First-principles data

* tetragonal SnTiO3: DFT-PBEsol ΔE_f -2.39 eV atom⁻¹
* B2AlAs3 (P3m1): DFT-PBE (remark: doubtful: it includes the strain energy of another functional's geometry) ΔE_f 0.01 eV atom⁻¹
* GaIn6P7 (R3m): MACE-MPA-0 (machine-learned potential) ΔE_f -0.24 eV atom⁻¹
* Sr2N (R-3m): r2SCAN+D3(BJ) (remark: doubtful: it includes the strain energy of another functional's geometry) ΔE_f -0.75 eV atom⁻¹